{"compound": "RhNi4", "space_group": "I4/mmm", "method": "optPBE-vdW", "density of states within about 0.2 eV of the Fermi level [states/eV per atom]": 1.679, "spin polarisation near the Fermi level [%]": -49.96, "largest spin moment on one atom [μB]": 0.631}
{"compound": "MgCdSSe(010) surface", "space_group": "Pm", "system": "18.7 Å thin film", "method": "DFT-LDA", "electron affinity [eV]": 4.44}
{"compound": "CdHgZn₂S₃Se", "space_group": "Cm", "method": "MACE-MPA-0 (machine-learned potential)", "transverse speed of sound in a polycrystal [km/s]": 1.959, "elastic Debye temperature [K]": 226.2}
{"compound": "Y2IrNi", "space_group": "P21/m", "system": "(010) surface, 4.1 Å film", "method": "GGA-PBEsol", "remark": "doubtful", "density of states within about 0.2 eV of the Fermi level [states/eV per atom]": 0.826}
{"compound": "Sc₄Cu₂GaAl", "space_group": "R3̄m", "method": "BEEF-vdW", "density of states within about 0.4 eV of the Fermi level [states/eV per atom]": 0.767}
{"compound": "La₂Fe₂O₃S₂(100) surface", "space_group": "I4/mmm", "system": "3.9 Å thin film", "method": "GGA-PBEsol", "ionization energy [eV]": 4.76}
{"compound": "HfTiN₂", "space_group": "R3̄m", "system": "O atom occupying a N lattice site (O_N), 1 out of 14", "method": "GGA-PBEsol", "density of states within about 0.4 eV of the Fermi level [states/eV per atom]": 0.398}
{"compound": "YPt2Si", "space_group": "Pnma", "system": "Al substituting for Si, 1 in 8", "method": "r2SCAN+SOC", "remark": "doubtful: it includes the strain energy of another functional's geometry", "substitution energy [eV]": -0.10}